{"formula": "C40 vanadium disilicide", "sg": "P6₄22", "case": "(0001) surface, outermost layer VSi₂, subsurface VSi₂", "xc": "r2SCAN", "outward relaxation of surface V atoms relative to the slab center [Å]": -0.03, "outward relaxation of surface Si atoms relative to the slab center [Å]": 0.05}
{"formula": "tetragonal germanium disulfide", "sg": "P4₂/nmc", "case": "V_Ge defect", "xc": "HSE06", "remark": "further charges may be stable", "donor level (+/0) above Ev [eV]": 0.39, "donor level (+/0) below Ec [eV]": 1.87, "transition level (0/2-) above Ev [eV]": 1.60, "transition level (0/2-) below Ec [eV]": 0.66}
{"formula": "monoclinic Cu₃Ga₃Te₄Se₂", "sg": "C2", "case": "V_Cu defect, 4c position, (x, y, z) = (0.04, 0, 0.29), growth chemical potentials minimizing the defect's E_form", "xc": "r2SCAN+rVV10 with HSE06 band edges", "formation energy E_f of the defect with charge 0 for a Fermi level at the top of the valence band [eV]": 0.34, "formation energy E_f of the defect with charge -1 for a Fermi level at the top of the valence band [eV]": 0.37}
{"formula": "Y3Pt4Ge6", "sg": "P21/m", "case": "neutral Pt vacancy, site 2e at 0.65 0.25 0.6, Pt-rich", "xc": "r2SCAN", "formation energy E_f [eV]": 2.02}
{"formula": "chalcopyrite-type CuPN₂", "case": "Mg_Cu defect", "xc": "r2SCAN with HSE06 band edges", "donor level (+/0) above Ev [eV]": 3.23, "donor level (+/0) below Ec [eV]": 0.05}
{"formula": "tetragonal Sr₃AlO₄F", "sg": "I4/mcm", "case": "(1 0 0) surface, outermost layer Sr, subsurface 2 O, from the bulk band edges", "xc": "r2SCAN", "ionisation energy [eV]": 4.22}
{"formula": "xenotime erbium phosphate", "case": "F_O defect", "xc": "r2SCAN with HSE06 band edges", "ZPL energy for hole capture by the -1 charge state [eV]": 4.34, "relaxation energy E_rel (hole capture, initial charge -1) [eV]": 2.01, "mean phonon energy ħω for hole capture at q = -1 [meV]": 71, "classical hole capture barrier (q = -1) [eV]": 0.67, "PL peak position for radiative hole capture by the -1 charge state [eV]": 2.32, "full width at half maximum of the emission band at room temperature for hole capture at charge -1 [eV]": 0.95}
{"formula": "monoclinic La₂Si₃O₉", "sg": "C2/m", "case": "(1 1 2̄) surface, outermost layer O, subsurface O and 2 O", "xc": "r2SCAN", "outward relaxation of surface O atoms relative to the slab center [Å]": 0.27}
{"formula": "SrAg2V4O12", "sg": "P4/nbm", "case": "neutral O vacancy, site 16n at 0.05 0.18 0.27, O-rich", "xc": "r2SCAN", "formation energy E_f [eV]": 4.34}
{"formula": "monoclinic HfO2", "sg": "P21/c", "case": "N on O's site next to Y on Hf's site", "xc": "HSE06", "remark": "the host may rearrange around N_O–Y_Hf(+5); N_O–Y_Hf(+5) may not be converged; N_O(+5) may not be converged", "binding energy Eb for N_O⁵⁺ + Y_Hf⁰ ⇌ (N_O–Y_Hf)⁵⁺ (positive if bound) [eV]": 1.35}
{"formula": "monoclinic LiCuCO₃", "sg": "P2₁/c", "case": "Hᵢ defect, at the defect's most favorable μ limit", "xc": "r2SCAN with HSE06 band edges", "formation energy with the Fermi level at midgap [eV]": 1.50}
{"formula": "tetragonal TaNbSi₂As₂", "sg": "P4mm", "case": "(1 0 0) surface, outermost layer a half layer of TaSiAs, subsurface NbSiAs", "xc": "r2SCAN", "workfunction [eV]": 4.69}